First-principles data

Au/W(110), single adatom at a close-packed step | transition-state theory on PBEsol with r2SCAN+rVV10's prefactor (remark: the same calculation in r2SCAN+rVV10 missed its lab check on barriers) | ledge-diffusion hop rate per path along the step bottom at 25 °C 2.1e+07 s⁻¹ | ledge-diffusion hop rate per path along the step bottom at 100 °C 1.9e+08 s⁻¹ | ledge-diffusion hop rate per path along the step bottom at 250 °C 2.3e+09 s⁻¹ | ledge-diffusion hop rate per path along the step bottom at 400 °C 9e+09 s⁻¹
α-cristobalite SiO2(101) with 4.9 single silanols per nm², reaction O-Si(OEt)3* + NH2 → O-Si(OEt)2(OCHMe)* + NH3 (hydrogen abstraction by a radical; following O-H* + Si(OEt)4 → O-Si(OEt)3* + EtOH; the grafted Si is bonded to one O of the surface), 1.63 nm² cell | RPBE//r2SCAN+rVV10 (remark: not checked against measurements) | E_rxn (non-interacting reactants to non-interacting products) -0.73 eV | ΔE (separated reactants → adsorbed products, before desorption) -0.76 eV | energy required to desorb the gaseous product 0.03 eV
the reaction Zn(C2H5)2* → Zn(C2H5)* + C2H5* on Mo(110) precovered with 5.3 I per nm², 1.12 nm² cell | r2SCAN+rVV10//rev-vdW-DF2 (remark: the same calculation in rev-vdW-DF2 missed its lab check on clean surfaces' barriers) | activation energy from the adsorbed reactant 0.17 eV | saddle-point energy with respect to the gaseous reactant -1.02 eV | ΔEa,app (covered − clean), with gas-phase reference states 0.91 eV
GaAs(100)-(2×2), ending in As dimers with one H each, recoil ejection of H from the surface, topmost H, bonded to 1 surface As atom, initial velocity along the outward normal, 1.28 nm² supercell, T = 0 K | r2SCAN molecular dynamics (remark: not checked against measurements; from the kinematics of one elastic head-on hit from behind, so not a sputtering threshold) | minimum He ion energy needed to transfer the threshold recoil energy 4.92 eV | minimum Ne ion energy needed to transfer the threshold recoil energy 17.5 eV | minimum Ar ion energy needed to transfer the threshold recoil energy 33.0 eV | minimum Kr ion energy needed to transfer the threshold recoil energy 67.4 eV | minimum Xe ion energy needed to transfer the threshold recoil energy 105 eV | electron beam energy at the knock-on threshold 1.45 keV
monoclinic ZrO2(-111) hydroxylated to 4.5 bridged OH groups/nm², intact adsorbed BuPO3H2, θ = 0.75 nm⁻² | r2SCAN on r2SCAN+rVV10 geometries (remark: at best metastable, as a reacted form is lower) | adsorbate-induced VL shift vs. the surface before adsorption -0.18 eV
Mg/Ni(100), single adatom at a close-packed step | transition-state theory on r2SCAN+rVV10 with RPBE's prefactor (remark: this method missed its lab check on barriers; the prefactor is assumed, and may be tenfold off) | Γex per path for step descent at 25 °C 6.8e-06 s⁻¹ | Γex per path for step descent at 100 °C 0.026 s⁻¹ | Γex per path for step descent at 250 °C 310 s⁻¹ | Γex per path for step descent at 400 °C 57000 s⁻¹
amorphous In-Ga-Zn oxide (In:Ga:Zn = 2:1:2), O atom (bonded to 3 In and 1 Zn; 3.92 Å from the defect) at an O vacancy (charge 0; the missing O was bonded to 2 Ga and 1 Zn; nearest metals Ga at 1.3 Å, Zn at 1.9 Å, Ga at 2.7 Å, Zn at 2.8 Å and In at 3.4 Å) | r2SCAN (remark: such values missed their lab check; a learned potential made the glass; includes a lasting rearrangement of the glass) | ¹⁷O quadrupolar coupling constant C_Q -1.97 MHz | EFG asymmetry parameter η 0.77
NiAl(001)/PbZr0.5Ti0.5O3(001)/NiAl(001) capacitor (P4mm film, Ni-terminated electrodes) under short-circuit boundary conditions, 16 cation planes thick, ending in (Zr,Ti)O2 below and PbO above, ordered alloy, CsCl-type NiAl strained to fit the film, abrupt single-domain model, polarized toward the top interface | LDA on r2SCAN+rVV10 geometries (remark: the same calculation in HSE06 missed its lab check) | φBn at the interface where P points from the electrode into the film 1.12 eV | electron barrier height for polarization directed toward the interface 0.49 eV | hole Schottky barrier height with polarization pointing away from the interface 1.23 eV | hole injection barrier at the electrode to which the polarization points 1.86 eV